When hexagonal InGaO$_{3}$ is calculated with GLLB-SC, the computed band gap is 3.56 eV. In the lab, InGaO3 (β-Ga2O3 type, C2/m) shows a band gap of 3.3 eV (approximate). When monoclinic O7 Pb2 Sr1 Zr1 (C2) is calculated with HSE, the computed band gap is 1.95 eV.